Calculated properties

r2SCAN run on Ta segregated at the Σ7 (321)[-111] symmetric tilt grain boundary in fcc Cu, 0.96 nm² per solute atom (remark: not checked against measurements) finished: free-surface segregation energy from a substitutional site in bulk Cu (negative if bound) (solute left where the cleavage finds it) = 0.34 eV
r2SCAN run on lutetium-doped HfO2 in the polar Pca2_1 phase, Lu on 6.25% of cation sites with compensating V_O on 1.56% of O sites, (001) film with εxx = εyy = 0% in the film plane, one Hf30Lu2O63 SQS supercell, homogeneous reversal via space group Pbcm, O atoms traversing the cation planes (remark: not checked against measurements) finished: switching barrier = 182.6 meV per formula unit, energy of the reversed state relative to the start, with the dopants left in place = 2.6 meV per formula unit, spontaneous polarization (half the charge switched along c) = 68.4 μC/cm²
CCSD(T)//ωB97X-D3(BJ) run on homogeneous gas-phase protolytic reaction between Pt(CH2CHCH2)2 and HBr producing Pt(CH2CHCH2)Br and CH3CHCH2 (remark: the same calculation in ωB97M-V missed its lab check on transition metals' reaction enthalpies) finished: reaction enthalpy at 298 K = -38.6 kJ/mol
r2SCAN with semicore states run on a-InGaZnO4 obtained at a quenching rate of 3 K ps⁻¹, O atom (bonded to 1 In, 1 Ga and 2 Zn at 1.85 to 2.17 Å), sample 6, generated by quenching, no defect introduced (remark: such values missed their lab check; a learned potential made the glass) finished: quadrupole coupling C_Q of ¹⁷O = 4.48 MHz
r2SCAN+rVV10 run on a free-standing (110) film of 6 cation layers cut from rutile (P42/mnm) SnO2, 2×1 cell, bare, doped with 1 Ti for Sn per 43 Å² cell, dopants in the outermost cation layer (remark: not checked against measurements) finished: mean effective coordination number of Ti = 4.3, mean bond length of Ti = 1.916 Å, mean Bader charge of Ti = 2.30 e, mean change in the bond vectors far from the dopants = 0.00 Å
RPBE run on Mn diffusion along the coincidence interface of Cu(111) with bcc Ta(110), 14:10 coincidence cell, rotation angle 10.2°, Ta strained by 3.1% and -2.7% (remark: the same calculation in r2SCAN missed its lab check; an idealized interface) finished: energy of the substitutional Mn above the most stable state of Mn there = 0.00 eV, energy of the pair of substitutional Mn and a vacancy on Cu sites above the most stable state of Mn there = 0.54 eV, energy of the Mn interstitial or interstitialcy above the most stable state of Mn there = 1.19 eV
r2SCAN run on amorphous Ga-Zn mixed oxide with a molar Ga-to-Zn ratio of 1:1, Ga atom (with a share of the trapped electrons; neighbours O at 1.89, 1.93 and 1.98 Å; nearest metal Ga at 2.54 Å; 1.55 Å from the defect) at an O vacancy (charge 0; the missing O was bonded to 2 Ga and 1 Zn; nearest metals Ga at 1.5 Å, Ga at 1.7 Å, Zn at 2.5 Å, Ga at 3.5 Å and Ga at 3.8 Å) (remark: such values missed their lab check; a learned potential made the glass) finished: quadrupole coupling C_Q of ⁷¹Ga = 26.0 MHz, field-gradient asymmetry η = 0.76
DD-PBE0 on HSE06 geometries run on h-BN, B-site Al paired with antisite B on the N sublattice, at the measured lattice, charge +3, spin 1/2, about Cs symmetry, nucleus: N with 3 B at 1.52 Å and 1 Al at 1.98 Å, 4.0 Å from the atom with the most spin finished: isotropic ¹⁴N hyperfine coupling a = 10.1 MHz, axial ¹⁴N hyperfine coupling b (A∥ = a + 2b) = 1.08 MHz, quadrupole coupling eQVzz/h of ¹⁴N = 0.51 MHz, net spin on the atom (in its Voronoi cell) = 0.020 electrons
PBEsol on r2SCAN geometries run on Mo atom dissolved interstitially in amorphous Ta3N5, in charge state +4, EF = (E_VBM + E_CBM)/2, averaged over the most favourable site per cell (remark: not checked against measurements; a learned potential made the glass) finished: solution energy (against bulk Mo) = -2.56 eV, solution energy (against a free Mo atom) = -9.68 eV
HSE06 run on Ga vacancy near the interface of coherently strained Al0.25Ga0.75N on GaN(0001), depth 1.0 Å in GaN, interface 1 = Ga-polar (0001) GaN meeting Al0.25Ga0.75N, 4 N nearest neighbours (remark: one site in one model; the defect moves or rebonds away from this site; a broken-symmetry spin state; this method missed its lab check) finished: effective correlation energy U (charge +2) = -0.06 eV, effective correlation energy U (charge +1) = -0.17 eV
B3LYP-D4/C-PCM run on aqueous reaction in which H2O2 combined with NH3 oxidizes the silicon–silicon bond of Si(SiH3)2F-SiH3 (a molecular model of silicon), nonconcerted oxidation, 3 additional explicit H₂O, 1 M preformed etchant complex (remark: this method missed its lab check) finished: Gibbs energy rise at 25 °C (between the two points that set ωB97M-V's barrier) = 34.4 kJ/mol
RPBE//r2SCAN+rVV10 run on clean Si(100) with a buckled-dimer p(2×2) reconstruction, reaction AlCl3 → AlCl2* + Cl* (dissociative adsorption), simulation cell of area 1.18 nm² (remark: not checked against measurements) finished: adsorption energy before reaction (negative if bound) = -1.37 eV, reaction energy (from the separated reactants to the product) = -1.18 eV, reaction energy (from the separated reactants to the product, at the best site found) = -1.37 eV